[r²SCAN] TiNbMo in Imma: λ = 0.417, electron mean free path λ (300 K) = 4.513 nm
[WC] Zn2Cd4Te5Se in Cm (remark: doubtful: it includes the strain energy of another functional's geometry): ΔH_mix relative to Cd6Te5Se (Cm) and Zn6Te5Se (Cm) = 6.434 meV per atom